First-principles data

We ran PBEsol on Sc2GaAlO6 (space group P-6m2) (-1.6% uniaxial strain along [0001]) and found that its electron effective mass is 0.54 m_e. We ran PBE+D3(BJ) on Cd3In (space group Immm) (-0.8% uniaxial strain along [100]) (remark: doubtful) and found that its energy relative to the unstrained cell is 0.316 meV/atom. When NaBiTeSe (space group P3m1) (P3m1 order with 50% unlike pairs) is calculated with MACE-MPA-0 (machine-learned potential), the energy relative to the P3m1 order with 33% unlike pairs is 21.09 meV/atom. As measured, MgO (Fm-3m) has a formation enthalpy of -601.6 kJ/mol. We ran SevenNet-l3i5 (machine-learned potential) on MgO (magnesia) (space group Fm-3m) (remark: doubtful: it includes the strain energy of another functional's geometry) and found that its formation energy is -2.69 eV/atom. We ran SevenNet-l3i5 (machine-learned potential) on MnNi2 (space group I4/mmm) (remark: not the ground state) and found that its volume is 10.6 Å³/atom. We ran WC on InGaAl2Se6 (space group P-3m1) and found that its density of states within about 0.2 eV of the Fermi level is 0.367 states/eV per atom. We ran PBE+U on Gd2Pt3Ga10 (space group P4/mbm) and found that its formation energy is -0.53 eV/atom. When TiTaSi2 (space group Pmm2) is calculated with rSCAN, the computed band gap is 0.00 eV. When RhNi3Al4 (space group P4/mmm) is calculated with AM05, the density of states within about 0.2 eV of the Fermi level is 0.341 states/eV per atom. We ran PBEsol on Li2NbBiO6 (space group R3) and found that its electron effective mass is 0.62 m_e. When NbMo3 (space group Cmmm) is calculated with LDA+SOC, the density of states within about 0.2 eV of the Fermi level is 0.518 states/eV per atom and the mean Fermi velocity is 6.976 10⁵ m/s. When Fe5B2Si (space group I4/mcm) is calculated with AM05, the density of states within about 0.4 eV of the Fermi level is 0.898 states/eV per atom, the spin polarisation near the Fermi level is -42.03 % and the largest spin moment on one atom is 2.068 μB. We ran rev-vdW-DF2 on SnCdO2 (space group Cmc2_1) (at 1 GPa) (remark: doubtful: the gap is so narrow that the bands may be inverted) and found that its hole mass (harmonic mean over directions) is 0.598 m_e. We ran PBEsol on ThZr2O6 (space group P-31m) (remark: doubtful) and found that its electron effective mass is 2.09 m_e. We ran MACE-MPA-0 (machine-learned potential) on TiV2NbO8 (space group C2/m) (+0.8% biaxial strain in the (010) plane) and found that its energy relative to the unstrained cell is 1.074 meV/atom and its mean in-plane stress, positive in tension is 1.928 GPa. When β-MoSi2 (space group P6222) (+2.4% uniaxial strain along [1-100]) is calculated with TPSS (remark: doubtful: so small a gap may close between the k-points), the computed band gap is 0.05 eV. When CsCuO (space group Cmcm) is calculated with PBE+U+D3, the computed band gap is 1.50 eV. We ran PBEsol on Y2ScInN4 (space group R3m) and found that its hole mass (harmonic mean over directions) is 0.429 m_e. We ran PET-OMat-S+D3(BJ) (machine-learned potential) on BaPbZr2O6 (space group P4/mmm) and found that its volume is 14.7 Å³/atom. We ran PBEsol on La3Ru4Fe4B6 (space group Fmm2) and found that its magnetic moment is 0.16 μB/atom. When Cr4Co4Ga7 (space group I4/mmm) is calculated with PBE, the largest spin moment on one atom is 3.230 μB. When BaZrSb6 (space group C2/m) (+1.2% biaxial strain in the (001) plane) is calculated with RPBE (remark: doubtful), the density of states within about 0.2 eV of the Fermi level is 0.270 states/eV per atom. When CuNbWO6 (space group R3) is calculated with PBE, the formation energy is -1.98 eV/atom. We ran PET-MAD-S 1.6+D3(BJ) (machine-learned potential) on ordered Cd0.5Zn0.5Cl2 (space group C2/m) (-1.2% biaxial strain in the (100) plane) and found that its energy relative to the unstrained cell is 1.901 meV/atom and its mean in-plane stress, positive in tension is -1.133 GPa.